Sr$_{2}$SbBr, (001) surface slab, about 10 Å thick ({100} on the underlying cubic axes), with P for the outermost Sb / HISS / electron affinity 1.9 eV
LaScGa$_{6}$ [P4/mmm] / WC / density of states within about 0.4 eV of the Fermi level 0.454 states/eV per atom